Simulation summary

r²SCAN+rVV10 run on CoSr2I6 (C2/m) finished: m_e* = 4.14 m0